Ta3In2Cl9 (space group C2/m) | HSE06 | theoretical smallest direct band-gap energy Eg,dir: 1.82 eV
Li5Fe3Si2O10 (space group P-1) | r²SCAN+U | theoretical smallest direct band-gap energy Eg,dir: 1.20 eV
ullmannite-type IrSbSe | PBE | theoretical smallest direct band-gap energy Eg,dir: 1.34 eV
CsBaSbSe4 (space group P21/m) | PBE | theoretical smallest direct band-gap energy Eg,dir: 1.23 eV
AgRb2IBr2 (space group Pnma) | HSEsol | theoretical smallest direct band-gap energy Eg,dir: 3.78 eV | theoretical SOC-corrected band gap: 3.59 eV | crystal density: 4.26 g/cm³ | formation energy with respect to competing phases: 13 meV/atom
ZnCsSb (space group P63/mmc) | HSEsol | theoretical smallest direct band-gap energy Eg,dir: 1.17 eV | crystal density: 5.01 g/cm³ | formation energy with respect to competing phases: -72 meV/atom
SrKCl3 (space group Pnma) | r²SCAN+rVV10 | theoretical smallest direct band-gap energy Eg,dir: 6.04 eV
KSb2 (space group C2/m) | HSE06 | theoretical smallest direct band-gap energy Eg,dir: 1.00 eV